- divanadium hydride [C2/m, No. 12], ε_biax = +3% in the (001) plane: PET-MAD-S 1.6 (machine-learned potential) energy relative to the unstrained cell 11.16 meV/atom, mean in-plane stress, positive in tension 6.263 GPa
- LaO6SbSc2 [R32, No. 155], P = 8 GPa: r2SCAN meta-GGA hole mass (harmonic mean over directions) 1.274 m_e
- ordered Ge0.5Si0.5O2 [P1, No. 1], C2 chemical order, 75% hetero-pairs: DFT (PBE) energy relative to the P21 order -2.031 meV/atom
- CoSi2Ta [Pmmm, No. 47]: DFT (PBE) density 9.175 g/cm³, mean distance to the nearest neighbour 2.553 Å, lattice constant a 3.526 Å, lattice constant b 3.694 Å, lattice constant c 4.113 Å, mean distance from the Ta site to its 12 nearest neighbours 2.676 Å